DFT results

amorphous phase of InGaZnO₄ (3 K/ps quench), O atom (bonded to 1 In, 1 Ga and 1 Zn; to 2 Ga and 1 Zn without the defect; 2.72 Å from the defect) at an O vacancy holding one H (charge +1; as H on metal; the missing O was bonded to 1 In, 1 Ga and 1 Zn; nearest metals In at 1.7 Å, Ga at 2.1 Å, Zn at 2.2 Å, Zn at 2.8 Å and Ga at 3.0 Å)
functional: LAK on r2SCAN geometries
remark: such values missed their lab check; a learned potential made the glass
quadrupole coupling C_Q of ¹⁷O: 5.11 MHz